Calculated properties

4H-SiC [P63mc], C on Si's site next to a vacancy of Si, 4H polytype, charge -3, spin 1/2, on the hexagonal site of Si and the quasi-cubic site of Si, about Cs symmetry, nucleus: C with 3 Si at 1.77 to 1.78 Å, 3.42 Å from the atom with the most spin, mean of 2 alike / HSE06 hybrid DFT / A_iso(¹³C) 8.71 MHz / anisotropic ¹³C HFC A_aniso (A∥ = A_iso + 2A_aniso) 2.92 MHz / Voronoi spin population of the atom 0.029 electrons / spin-up minus spin-down s occupation in the atom's PAW sphere 0.002 electrons / integrated p spin density inside the atomic PAW sphere 0.015 electrons